Calculations on the reaction Al(CH3)2Cl* → Al(CH3)Cl* + CH3* on Al-terminated RuAl(100) precovered with 2.5 (EtCp) per nm² (cell cross-section 1.61 nm^2) with rev-vdW-DF2 (remark: this method missed its lab check on clean surfaces' barriers; the barrier may be too high, as the path starts above the reactants' lowest state; the saddle has no imaginary mode on a rigid slab; the layer rearranges into a higher form than its reference, and a lower one may exist; the search may have missed a lower arrangement of the layer) yield an ETS − EIS, with the adsorbed reactant as initial state of 0.86 eV and a TS energy vs. gas-phase reactant of 0.03 eV.

Calculations on the association complex formed by SiHI2CH3 and Al(CH3)3 in the gas phase before they exchange ligands to yield SiI2(CH3)2 and AlH(CH3)2 (multiplicity = 1) with PBE0-D3(BJ)//ωB97X-D3(BJ) (remark: not checked against measurements) yield an enthalpy relative to the separated reactants at 298 K of -30.8 kJ mol⁻¹.

With PBEsol on r2SCAN geometries, we obtain for the O knock-on in Hf1 O2 (monoclinic P2_1/c baddeleyite structure with a < b < c and β = 99°, CN = 4 (Hf), 192-atom cell, 0 K, knock-on about 3° from the direction straight away from one bonded neighbour, 43° off aiming at a bonded neighbour, 129° to [001], line of flight 0.9 Å from the O atom 3.7 Å in front, one MD trajectory after a 35.7 eV recoil) (remark: not checked against measurements) a trajectory's peak potential energy above that of the defect-free crystal of 24.92 eV.

With LAK on r2SCAN geometries, we obtain for an O atom (bonded to 3 In and 1 Ga; 3.85 Å from the defect) at an O vacancy holding one H (charge -1; as H on metal; the missing O was bonded to 1 In, 1 Ga and 1 Zn; nearest metals Zn at 1.7 Å, In at 2.0 Å, Ga at 2.6 Å, Ga at 3.4 Å and Ga at 3.6 Å) in amorphous InGaZnO4 generated with a cooling rate of 3 K/ps (remark: such values missed their lab check; a learned potential made the glass; metals trap two of the electrons, and in HSE06 such forms are almost never as stable as charge +1) a nuclear quadrupole coupling constant C_Q of ¹⁷O of 1.73 MHz.

With optB88-vdW//rev-vdW-DF2, we obtain for the reaction SiF2N(CH3)2* → N(CH3)2* + SiF2* on Co/Si-terminated CoSi2(110) (remark: the same calculation in rev-vdW-DF2 missed its lab check; the saddle has no imaginary mode on a rigid slab) an ETS − EIS, with the adsorbed reactant as initial state of 0.65 eV.

With hybrid DFT (HSE06), we obtain for a Re_Zn center in cubic ZnSe a highest stable charge state of 2 e and a lowest stable defect charge state of 0.00 e.

With PBE0-D3(BJ) on r2SCAN+rVV10 geometries, we obtain for the reaction Al-O + HF → Al-F + H-O of one molecule with one Al-O bond in amorphous LaAlO3 (at one 1.76 Å bond picked for a low transition state, with the attacked Al bonded to 4 O, and the leaving O to 1 Al and 3 La at angles of 84°, 123° and 131° to the bond) (remark: a learned potential made the glass; the molecule falls apart with no barrier; the attacked bond doesn't fully break) a calculated Γ–Γ gap of the periodic cell in the product configuration of 5.90 eV.

With DFT (r2SCAN), we obtain for a Ga atom (bonded to 5 O; 2.44 Å from the defect) at an O vacancy holding two H (charge +2; as one H on metal and a hydroxyl; the missing O was bonded to 3 Ga; nearest metals Ga at 1.9 Å, Ga at 2.3 Å, Ga at 2.5 Å, Ga at 2.7 Å and Ga at 2.9 Å) in non-crystalline Ga2O3 (remark: not checked against measurements; a learned potential made the glass; without the cell's charged background, about 0.2 eV higher per unit of positive charge; with the core hole its sign may differ) a Ga 1s BE shift (initial state only) vs. mean Ga BE of the defect-free film of 0.28 eV and a change in the atom's initial-state Ga 1s binding energy on introducing the defect of 0.38 eV.

With HSE06 on r2SCAN geometries, we obtain for an O atom (bonded to 1 In and 2 Ga at 1.83 to 2.14 Å) (the higher in coupling of 2 such) in amorphous In-Ga-Zn oxide (In:Ga:Zn = 1:2:1) (defect-free, quenched sample 6) (remark: such values missed their lab check; a learned potential made the glass) a nuclear quadrupole coupling constant C_Q of ¹⁷O of 5.01 MHz.

With rev-vdW-DF2 + harmonic transition-state theory, we obtain for N migration toward the Si/Ti-terminated (0001) face of Ti5Si3 from just beneath it (2.1 at./nm² of N, subsurface-to-surface migration between the most stable sites, starting depth up to 2.15 Å) (remark: not checked against measurements) a log₁₀ k (T = 200 °C, k in s⁻¹) of -10.3, a log₁₀ k (T = 300 °C, k in s⁻¹) of -6.2 and a log₁₀ k (T = 400 °C, k in s⁻¹) of -3.3.

Calculations on the P_C–Ti_Si center in 4H-SiC (lowest-energy configuration for each charge state) with hybrid DFT (HSE06) (remark: not checked against measurements) yield a lowest eigenvalue of the elastic dipole tensor in charge state 0 (positive for lattice expansion) of 13.6 eV, a middle principal value of the elastic dipole tensor Pij at q = 0 (positive = expands the crystal) of 28.6 eV and a maximum eigenvalue of the elastic dipole tensor Pij for q = 0 (positive = expansive) of 30.5 eV.

Calculations on one C atom on free-standing graphene with a divacancy rebuilt as three pentagons and three heptagons (where it lands) with RPBE-D3(0) on r2SCAN+rVV10 geometries (remark: bonds of the sheet break open; the spin state depends on the k-mesh) yield a net magnetic moment of 0.88 μ_B.

With PBE0-D3(BJ)//ωB97X-D3(BJ), we obtain for RhHCl2 + BH3 → RhH2Cl + BH2Cl (gas-phase ligand exchange) (remark: not checked against measurements) a ΔrH(298 K) of -66.6 kJ mol⁻¹.

With rev-vdW-DF2, we obtain for the transition-state structure for O diffusing into NiAl(100) (Al termination) (10.6 at./nm² of adsorbed O (7 per simulation cell), path linking the weakest-bound atom's most stable surface and subsurface (to 2.15 Å depth) sites, others as surface spectators) (remark: the layer reconstructs the surface, and other reconstructions may be lower; a whole plane shifted sideways, so it may depend on the slab's size; rough, as the saddle is mainly a motion of other atoms; the saddle leads to a state with a displaced host atom) a ν⊥(O) (lower of two modes perpendicular to the path, fixed host) of 361 cm^-1 and an upper transverse-mode frequency of oxygen in the rigid-lattice approximation of 652 cm^-1.

With HSE06 on r2SCAN geometries, we obtain for an added Au atom in a-SiN:H (H content 20 at.%) (total charge +1, EF halfway between the band edges, sample mean over cells with the metal at each cell's lowest-energy site) (remark: not checked against measurements; the glass is a bond-switching model; the guest binds to a flaw of the glass in some cells) a formation energy with μ_Au set to the energy of an isolated Au atom of -1.48 eV.

Calculations on one impact of a neutral 25 eV Kr atom on p(2×2) asymmetric-dimer model of clean Si(100) (θi = 0° from the normal, aim point 0.1 Å off the topmost Si, impact parameter b = 0.10 Å (top Si) and 1.82 Å (Si, 1.4 Å deep), T_slab = 0 K, at peak projectile force F_max) with PBEsol on r2SCAN geometries (remark: not checked against measurements; one trajectory, not a mean) yield a PE vs. resting slab + distant projectile of 5.46 eV.